First-principles data

| Compound | Space group | System | Method | Mean outward relaxation of the nearest neighbours around the defect [Å] | Largest displacement magnitude among host-lattice atoms [Å] |
|---|---|---|---|---|---|
| Au$_3$NiAs$_8$ | R$\bar{3}$ | neutral As vacancy defect (next to 1 As, 2 Au and 1 Ni), 24-atom supercell | r²SCAN | -0.032 | 0.280 |